Calculated properties

| Crystal | Symmetry | System | Method | Remark | Result |
|---|---|---|---|---|---|
| ZnF₂(101) surface | - | reaction Zn* + 2 F* + Sn(acac)2(g) → Zn vacancy + ZnF(acac)(g) + SnF(acac)(g) at a top Zn atom (originally bonded to 5 F), surface unit cell of 1.32 nm² | r2SCAN+rVV10 | this method missed its lab check on which materials etch | overall reaction energy per atom removed 2.95 eV |
| H* on Si-terminated NiSi₂(111) pre-covered with 7.8 H nm⁻² | - | 1.15 nm² surface supercell | rev-vdW-DF2 | - | net Bader charge on the adsorbate -0.27 e; work function change on adsorption -0.06 eV; highest harmonic wavenumber of the adsorbate 1775 cm-1 |
| interstitial H in amorphous In-Sn-Zn oxide (In:Sn:Zn = 4:1:1) | - | 150-atom sample no. 3 | HISS + transition-state theory with r2SCAN prefactors | a learned potential made the glass; the activation energy is too high, to judge by measurements on In-Ga-Zn oxides | log10 of the defect's diffusivity in cm²/s (charge +1, at 100 °C) -21.8; log10 of the defect's diffusivity in cm²/s (charge +1, at 200 °C) -17.0; log10 of the defect's diffusivity in cm²/s (charge +1, at 300 °C) -14.0; log10 of the defect's diffusivity in cm²/s (charge +1, at 400 °C) -11.9 |
| gas-phase reaction [Mg(Me-amd)2]2 → 2 Mg(Me-amd)2 | - | Me-amd: N,N'-dimethylacetamidinato | a collision-limit estimate on ωB97M-V//PBE0-D3(BJ) | not checked against measurements | log10 of an upper bound on the high-pressure rate constant in s⁻¹ (200 °C) 4.6; log10 of an upper bound on the high-pressure rate constant in s⁻¹ (300 °C) 7.2; log10 of an upper bound on the high-pressure rate constant in s⁻¹ (400 °C) 9.0 |
| solid Fe(C7H8BO2)(C5H5) (C7H8BO2 has SMILES c1cc[c-](B2OCCO2)c1) | - | molecular lattice, space group P212121, primitive-cell Z = 4 | rev-vdW-DF2 | this method missed its lab check on differences between like compounds | change in zero-point energy on sublimation -4.2 kJ/mol |
| dissociation of adsorbed SiF₃N(CH₃)₂ into adsorbed N(CH₃)₂ and SiF₃ on Ni/Si-terminated NiSi(010) (lattice parameters b < a < c) | - | - | optB88-vdW//rev-vdW-DF2 | the same calculation in rev-vdW-DF2 missed its lab check | activation barrier from the adsorbed reactant 0.26 eV; energy of the transition state relative to the gas-phase reactant -0.37 eV |
| α-cristobalite SiO₂(101) surface with 4.9 single silanol groups per nm² | - | band of the O-H stretch of OH bonded to Hf and Si (one mode per cell) at the reacting site after the step O-HfCl2(OH)* + H2O → O-HfCl(OH)2* + HCl (earlier: HfCl4 binds at O-H and loses Cl as HCl, then H2O replaces the grafted group's Cl with OH, releasing HCl), 1.6 nm² supercell | DFT-PBEsol | not checked against measurements; the product may have lower forms | infrared intensity (per cell, field normal to the surface) 11 km/mol |
| Fe on Zr's site in free-standing monolayer 1T-ZrSe2 | - | - | r2SCAN+rVV10 | depends on the cell's size; a lower bound, as the guest's own compounds aren't counted; not checked against measurements | formation energy when neutral (Zr-rich, with Fe from bcc Fe) 4.79 eV; formation energy when neutral (Se-rich, with Fe from bcc Fe) 0.30 eV |
| HfO2 | Pca21 | C on O's site next to F on O's site, charge +2, spin 1/2, on the O site with 3 Hf at a mean 2.10 Å and the O site with 3 Hf at a mean 2.10 Å, about C1 symmetry, nucleus: O with 1 C at 1.43 Å and 2 Hf at 2.06 to 2.19 Å, 1.43 Å from the atom with the most spin | PBEsol on HSE06 geometries | the electron may be partly the host's own | isotropic ¹⁷O hyperfine coupling a -8.83 MHz; axial ¹⁷O hyperfine coupling b (A∥ = a + 2b) -24.0 MHz; quadrupole coupling eQVzz/h of ¹⁷O -6.33 MHz; net spin on the atom (in its Voronoi cell) 0.145 electrons |
| ZnInGaO4 | R3m | V on Zn's site, ordered model, charge +3 | PBEsol (partly with r2SCAN force constants) + T-matrix | not checked against measurements; the defect's scattering is probably a little low; a charged defect's resonance can depend on the cell's size; the real, disordered material conducts heat much less well | lowest resonant phonon-scattering frequency (sharp or broad, from the scattering phase shifts) 2.1 THz |
| amorphous Al₂O₃ film on amorphous InGaZnO₄ | - | In atom (bonded to 5 O at 2.07 to 2.19 Å; 2.7 Å from the defect's centre; 6.1 Å into the amorphous InGaZnO4 from the interface) at an O vacancy with added 2 H (charge +4; 6.3 Å into the amorphous InGaZnO4 from the interface) in a stack | DFT-HSE06 | one small model of the interface; includes a wider rearrangement of the stack; an unsure alignment; the passivant doesn't stay bonded at the defect | intrinsic-atomic-orbital (IAO) charge of In (ground state) 1.23 e |
| monoclinic ZrO₂ | - | germanium-nitrogen pair (Ge_Zr–N_O), defect charge +1, O site with CN = 3, host d(O–Zr) = 2.05–2.16 Å | DFT-r2SCAN | - | Bader charge of O (one atom 2.1 Å from the defect's centre) -0.94 e; Bader charge of O (one atom 2.2 Å from the defect's centre) -1.31 e; Bader charge of O (one atom 2.4 Å from the defect's centre) -1.32 e; Bader charge of O (one atom 2.6 Å from the defect's centre) -1.34 e; Bader charge of Zr (one atom 2.7 Å from the defect's centre) 2.62 e; Bader charge of O (one atom 2.8 Å from the defect's centre) -1.31 e |
| a-InGaZnO (In:Ga:Zn = 10:1:1) | - | O atom (bonded to 4 In; 2.68 Å from the defect) at interstitial H (charge -1; as H on metal; nearest metals In at 1.7 Å, In at 2.0 Å, In at 3.1 Å, In at 3.5 Å and Ga at 3.7 Å) | DFT-r2SCAN | not checked against measurements; a learned potential made the glass; usually not the lowest form at this charge; without the cell's charged background, about 0.2 eV higher per unit of positive charge; with the core hole its sign may differ | initial-state O 1s binding-energy shift (relative to its element's mean in the defect-free film) 0.22 eV; initial-state O 1s binding-energy shift (relative to the same atom without the defect) -0.40 eV |
| the aqueous cleavage of the Si-O bond of Si(NH2)2(OH)-OSiH3 (a cluster model of silicon oxynitride) by HF2⁻ with NH4⁺ | - | 3 further explicit waters, etchant at 1 mol/L, its parts already together, associative path | ωB97M-V/SMD//B3LYP-D4 | this method missed its lab check | Gibbs energy of the reactant complex relative to the separated reactants (25 °C) 11.1 kJ/mol; Gibbs energy of the first transition state relative to the separated reactants (Si-F forms, 25 °C) 33.7 kJ/mol; Gibbs energy of the first intermediate relative to the separated reactants (adduct, 25 °C) -32.4 kJ/mol; Gibbs energy of the second transition state relative to the separated reactants (H transfer, 25 °C) 9.8 kJ/mol; Gibbs energy of the second intermediate relative to the separated reactants (adduct, 25 °C) -29.8 kJ/mol; Gibbs energy of the third transition state relative to the separated reactants (Si-F forms, 25 °C) -13.0 kJ/mol |
| Ga dangling bond with two As and one O back-bond near the Al₂O₃/cation-terminated In₀.₅Ga₀.₅As(001) interface | - | 0.5 Å into the In0.5Ga0.5As from interface 1, the upper cation-terminated (001) face of In0.5Ga0.5As against Al2O3, total charge 0, reaction: Ga-H + H2O → Ga-OH + H2 | r2SCAN+rVV10 | one path at one site in one model; the products have a lower arrangement; not checked against measurements | energy of the final state relative to the neutral passivated site alone and H2O in the gas -0.62 eV |
| a-InGaZnO (In:Ga:Zn = 4:1:1) | - | O atom (neighbours Zn at 2.00 Å (which has 4 O), In at 2.14 Å (6 O), In at 2.18 Å (6 O), In at 2.18 Å (5 O)), pristine structure from quench run 5, 1 eV line broadening, absolute energy scale set by the measured peak of ZnO | LAK with a full core hole on r2SCAN geometries | such values missed their lab check; a learned potential made the glass | onset of the O K-edge absorption (where the cross-section reaches 0.25 Mb) 531.39 eV; centroid of the O K-edge absorption (over 528 to 548 eV) 538.69 eV; peak energy of the O K-edge absorption (1st of 3 peaks) 533.2 eV; peak energy of the O K-edge absorption (2nd of 3 peaks) 535.7 eV; peak energy of the O K-edge absorption (3rd of 3 peaks) 539.2 eV |
| ethanol on bare GaSb(110) | - | molecularly adsorbed at 0.63 per nm² | r2SCAN+rVV10 | - | net Bader charge on the adsorbate 0.00 e; vacuum level shift on adsorption -0.49 eV |
| zircon-type HfSiO₄ | - | lanthanum-vacancy pair (La_Hf–V_O), lowest formation energy configuration for each q | DFT-HSE06 | the supercell may bias an open shell's anisotropy; not checked against measurements | lowest principal value of the elastic dipole (positive if it expands the crystal) (charge -2, Fermi level at the valence band top) 13.8 eV; middle principal value of the elastic dipole (positive if it expands the crystal) (charge -2, Fermi level at the valence band top) 23.0 eV; highest principal value of the elastic dipole (positive if it expands the crystal) (charge -2, Fermi level at the valence band top) 28.3 eV |
| B at the Ta-terminated Cu(111)/B1-TaN(111) coincidence interface | - | areal solute density 1/0.72 nm⁻², commensurate 13:9 surface cells, θ = 13.9°, ε(TaN) = -2.3%, -2.3% | DFT-r2SCAN | not checked against measurements; an idealized interface, with no sites tried inside the TaN; the partner has distorted | segregation energy from an interstitial site in bulk Cu (negative if bound) (most stable site) -1.81 eV |
| V₂AlC | P6₃/mmc | hafnium dopant on an aluminum site (Hf_Al) | optB86b-vdW on r2SCAN geometries | not checked against measurements | solution energy (against bulk Hf and bulk Al) 0.92 eV |
| 3C-SiC | F-43m | boron-boron pair (B_C–B_C), 3C polytype, charge +1, spin 1/2, about Cs symmetry, nucleus: C with 4 Si at 1.85 to 1.89 Å, 3.01 Å from the atom with the most spin | DD-PBE0 on HSE06 geometries | probably depends on the cell's size | isotropic ¹³C hyperfine coupling a 4.41 MHz; axial ¹³C hyperfine coupling b (A∥ = a + 2b) 3.67 MHz; net spin on the atom (in its Voronoi cell) 0.035 electrons |
| fluorite CaF₂ | - | nickel interstitial defect (Niᵢ), lowest-energy structure on the migration pathway | DFT-HSE06 | a rival form or path lies close; the supercell may bias an open shell's anisotropy; not checked against measurements | lowest principal value of the elastic dipole (positive if it expands the crystal) (charge +2, Fermi level at the valence band top) 8.1 eV; middle principal value of the elastic dipole (positive if it expands the crystal) (charge +2, Fermi level at the valence band top) 8.1 eV; highest principal value of the elastic dipole (positive if it expands the crystal) (charge +2, Fermi level at the valence band top) 16.5 eV |
| amorphous ternary oxide containing indium and zinc in a mole ratio of 2 to 1 | - | O atom (bonded to 3 In and 1 Zn; 3.80 Å from the defect) at an O vacancy (charge 0; the missing O was bonded to 1 In and 3 Zn; nearest metals Zn at 1.9 Å, In at 2.2 Å, Zn at 2.3 Å, Zn at 2.3 Å and In at 3.3 Å) | DFT-r2SCAN | not checked against measurements; a learned potential made the glass; includes a lasting rearrangement of the glass; with the core hole its sign may differ | initial-state O 1s binding-energy shift (relative to its element's mean in the defect-free film) 0.40 eV; initial-state O 1s binding-energy shift (relative to the same atom without the defect) -0.06 eV |
| loss of one H atom from adsorbed HCOOH to the Rh(111) surface, leaving COOH* and H*, at a fluorine precoverage of 9.9 atoms per nm² | - | 1.01 nm² surface supercell | r2SCAN+rVV10//rev-vdW-DF2 | not checked against measurements; the slab's lower magnetic state isn't used | reaction energy (each species adsorbed separately) 0.26 eV |
| (3OH + H₂O)/AlN(0001) with one adsorbate on each top-layer Al | - | Cl atom (in ClH2Si; bonded to Si; accepting 2 H bonds from O) of reacted SiH2Cl2 (split into ClH2Si (on O) and Cl (with no bond to the surface)), adsorbed at an areal density of 1.00/nm² | r2SCAN ΔSCF on r2SCAN+rVV10 geometries | not checked against measurements; the slab has an unscreened polarization field; the surface is metastable, as it has a lower form; other products may be lower | core-level Cl 2p3/2 binding-energy shift (relative to Cl bonded to Si in gaseous SiH2Cl2) -2.10 eV; initial-state part of the Cl 2p3/2 shift (relative to Cl bonded to Si in gaseous SiH2Cl2) -0.89 eV; final-state (screening) part of the Cl 2p3/2 shift (relative to Cl bonded to Si in gaseous SiH2Cl2) -1.21 eV |
| bare GaAs(110) surface | - | surface As atom (bonded to 3 Ga, and to Zr of the adsorbate; 0.1 Å below the adsorbate-free surface's top heavy atom) beside intact adsorbed ZrCp(NMe2)3, adsorbed at an areal density of 0.74/nm² | r2SCAN ΔSCF on r2SCAN+rVV10 geometries | its lab check passed, but had no case like this | core-level As 3d5/2 binding-energy shift (relative to the substrate's own line) -0.37 eV; initial-state part of the As 3d5/2 shift (relative to the substrate's own line) -0.49 eV; final-state (screening) part of the As 3d5/2 shift (relative to the substrate's own line) 0.12 eV |
| TaN | P-6m2 | diffusion of interstitial phosphorus, in its equilibrium configuration P kicks out a host N atom and occupies its site | PBEsol on rescaled r2SCAN geometries | not checked against measurements; the small cell strains the interstitial, raising its energy; the small cell strains the saddle, raising its energy; a lower path may have been missed | migration barrier for diffusion within the (001) plane (without zero-point energy) 3.46 eV; migration barrier for diffusion within the (001) plane (with zero-point energy from r2SCAN) 3.43 eV |
| BN | F-43m | sulfur-vacancy pair (S_N–V_B), charge -1, spin 1/2, about C3v symmetry, nucleus: B with 3 N at 1.54 to 1.57 Å and 1 S at 1.84 Å, 1.84 Å from the atom with the most spin, mean of 3 alike | PBEsol on HSE06 geometries | - | isotropic ¹¹B hyperfine coupling a 0.85 MHz; axial ¹¹B hyperfine coupling b (A∥ = a + 2b) 1.51 MHz; quadrupole coupling eQVzz/h of ¹¹B -0.28 MHz; net spin on the atom (in its Voronoi cell) 0.018 electrons |
| aluminum vacancy near the Al₂O₃/Al₀.₂₅Ga₀.₇₅N(0001) interface | - | 4.1 Å into the Al₀.₂₅Ga₀.₇₅N from interface 2 (N-face (000-1) Al₀.₂₅Ga₀.₇₅N against Al₂O₃), site bonded to 4 N | DFT-HSE06 | one site in one model | net spin moment (charge state -3) 0.00 μB; shortest distance across the vacancy, N-N (charge state -3) 3.48 Å |
| a-InGaZnO (In:Ga:Zn = 5:1:6) | - | Zn atom (bonded to 5 O; 3.86 Å from the defect) at an O vacancy (charge 0; the missing O was bonded to 3 In and 1 Zn; nearest metals Zn at 1.6 Å, In at 2.1 Å, In at 2.3 Å, In at 2.8 Å and In at 2.9 Å) | LAK on r2SCAN geometries | such values missed their lab check; a learned potential made the glass | quadrupole coupling C_Q of ⁶⁷Zn 31.0 MHz |
| W(110)-(2×1) with 0.5 ML of O in threefold hollow sites | - | surface W atom (bonded to H, O and 10 W, and to O of the adsorbate; 1.1 Å below the adsorbate-free surface's top heavy atom) beside the adsorbed product of the step MeOH → OMe* + H* (MeOH dissociates at a bond to H), adsorbed at an areal density of 0.88/nm² | r2SCAN on r2SCAN+rVV10 geometries | the product may have lower forms | Bader charge of W (ground state) 0.73 e; Bader charge of W (with the core hole, counting its charge) 0.17 e |
| surface reaction Mo(HCl)(NH₂)Cl₄(ads) → Mo(NH₂)Cl₄(ads) + HCl(ads) on Mo/N-terminated β-Mo₂N(001) | - | - | harmonic transition-state theory on rev-vdW-DF2 | this method missed its lab check on barriers | log10 of the forward rate constant in s⁻¹ (200 °C) 12.3; log10 of the forward rate constant in s⁻¹ (300 °C) 12.4; log10 of the forward rate constant in s⁻¹ (400 °C) 12.4; log10 of the backward rate constant in s⁻¹ (300 °C, per site at unit coverages) -8.5 |